{"formula": "CdTe (cadmium telluride)", "case": "vacancy–H complex (V_{Cd}–Hᵢ), charge +1, atom: Cd with 3 Te at 2.75 to 2.77 Å, 5.1 Å from the defect", "xc": "HSE06 ΔSCF on r²SCAN geometries", "remark": "such values missed their lab check, which had only other elements", "Cd 3d BE shift vs. pristine crystal [eV]": 0.70}